smirnite (Bi2TeO5) by SevenNet-0 (machine-learned potential) (remark: doubtful: it includes the strain energy of another functional's geometry) → E_f -1.2 eV/atom